First-principles data

Calculations on ordered SrHf$_{0.5}$Zr$_{0.5}$O$_{3}$ (Pmm2, no. 25) with LAK yield a mean electron mass of 0.55 m_e. Calculations on the W-Nb compound W$_{7}$Nb (P$\bar{4}$m2, no. 115) (-0.8% uniaxial deformation along [100]) with PET-OMat-S (machine-learned potential) yield an energy relative to the unstrained cell of 1.451 meV/atom and a uniaxial stress, positive in tension of -3.610 GPa. With GGA-PBEsol, we obtain for ZnIn2S4 (I-4) a mean electron mass of 0.18 m_e. Calculations on Cd3Zn5S8 (P3m1) (+1% uniaxial strain along [1-100]) with r2SCAN meta-GGA yield a lattice constant a of 3.944 Å, a lattice constant c of 26.01 Å, a density of 4.394 g/cm³, a mean distance to the nearest neighbour of 2.387 Å, a shortest distance from Zn to its first shell of neighbours of 2.324 Å and a longest distance from Zn to its first shell of neighbours of 2.391 Å.